GeSiB<sub>5</sub> [Cm, no. 8], (31-1) face by r2SCAN+rVV10 (remark: may be polar) → surface energy σ 2.40 J/m²
Zr<sub>2</sub>Mo<sub>2</sub>C<sub>3</sub> [C2/m, no. 12], (201) face by r²SCAN → workfunction 3.78 eV